| Formula | Symmetry | System | Method | Calculated energy gap [eV] | measured |
|---|---|---|---|---|---|
| cyclodecasulfur (S) | C2/c | - | HSE06+D3(BJ) | 2.9 | S (orthorhombic, Fddd): band gap 2.6 eV |
| intermetallic Hf2FeNi9 | P4/mmm | - | HISS | 0.0 | - |
| COS | R3m | under an applied pressure of 1 GPa | DFT (LDA) | 4.2 | - |
| Zn2SnAs3 (zinc tin arsenide) | Cm | Imm2-ordered | hybrid DFT (HSE06) | 0.0 | - |
| intermetallic Fe7Ni3 | C2/m | uniaxial strain ε = -1% along [001] | DFT (r2SCAN) | 0.0 | - |
| alpha-Co | P63/mmc | uniaxial strain ε = -0.8% along [1-100] | hybrid DFT (HSE06) | 0.0 | unstrained Co (P63/mmc): band gap 0 eV (a metal, no gap) |
| C5H4O3 | P21/c | at 8 GPa | r²SCAN+D4 | 3.3 | - |
| PtCoGeSi | P4mm | in the PtTiGeSi lattice | PBEsol+DMFT | 0.0 | - |
| rhombohedral Sb | R-3m | +3% shear strain between [11-20] and [0001] | BEEF-vdW | 0.0 | unstrained Sb (amorphous): band gap 0.1 eV |
| C7H3F2As | P21/m | - | HSEsol | 2.9 | - |
| MgAuB4 (magnesium gold boride) | P6/mmm | - | WC | 0.0 | - |
| Mo3S4Se2 | Cm | under an applied pressure of 6 GPa | GW (G₀W₀@HSE06) | 1.0 | - |